amorphous oxide with a metal composition of In:Ga:Zn = 3:1:2, In atom (bonded to 6 O; 3.62 Å from the defect) at interstitial H (charge -1; as a hydroxyl; nearest metals Zn at 2.4 Å, Zn at 2.5 Å, Ga at 2.9 Å, Ga at 3.2 Å and In at 3.3 Å) / LAK on r2SCAN geometries (remark: such values missed their lab check, which had only other elements; a learned potential made the glass; it may ionize in a larger cell; metals trap two of the electrons, and in HSE06 such forms are almost never as stable as charge +1; includes a lasting rearrangement of the glass; the sign means little, as η is near 1) / quadrupole coupling C_Q of ¹¹⁵In 54 MHz